Simulation summary

| Compound | Symmetry | Method | Result |
|---|---|---|---|
| CsSbTe (11-1) surface | P2$_1$/m, monoclinic | DFT-PBEsol | surface energy 0.2 J/m2 |
| Lu$_4$Ir$_7$As$_6$ | Im-3m, cubic | Meep, on r2SCAN | 365 nm extinction ratio as a wire-grid polarizer 31.8 dB; 365 nm transmittance as a wire-grid polarizer 65 % |
| hexagonal YGaO$_3$ | P6$_3$cm, hexagonal | DFT-r2SCAN | E$_f$ -3.0 eV/atom |
| Li$_2$SiN$_4$S | I-4, tetragonal | DFT-HSE06 | calculated smallest direct band-gap energy E$_g$,dir 6.05 eV |